{"formula": "CH3NHC on Co/Si-terminated CoSi2(110)", "xc": "rev-vdW-DF2", "shortest adsorbate-to-substrate C–Co bond distance [angstrom]": 1.84, "shortest adsorbate-to-substrate C–Si bond distance [angstrom]": 1.87, "longest C-N bond length in the adsorbate [angstrom]": 1.46, "N–H bond length in the adsorbate [angstrom]": 1.02, "C–H bond length in the adsorbate [angstrom]": 1.10}